compound & symmetry & case & theory & result \\
\hline
Ag2Cd2CsRbSe4 & #115 & 1/1 superlattice & DFT-LDA & hole mass (harmonic mean over directions) 1.153 m_e \\
intermetallic Y2Cr2In & #65 & - & DFT-LDA & density of states within about 0.4 eV of the Fermi level 1.077 states/eV per atom \\
HfZrSSe3 & Pm & - & HSE06+D3(BJ) & calculated band gap 1.18 eV \\
TiW & Pm-3m & - & HSE06 hybrid DFT & density of states within about 0.4 eV of the Fermi level 1.254 states/eV per atom \\
Gd2Ir3Rh3C2 & R-3m & 1 + 1 superlattice & r2SCAN meta-GGA & density of states within about 0.4 eV of the Fermi level 0.385 states/eV per atom; spin polarisation near the Fermi level 1.08 %; largest spin moment on one atom 6.790 μB \\
intermetallic VCrW6 & #59 & 2/2 superlattice & PBEsol+DMFT & calculated band gap 0.00 eV \\
KRbTiCl5 (potassium rubidium titanium chloride) & #25 & 2/2 superlattice & HSE06 hybrid DFT & largest spin moment on one atom 0.885 μB \\
Ag2GeSiY2 & #164 & 2/2 superlattice & DFT-LDA & calculated band gap 0.00 eV \\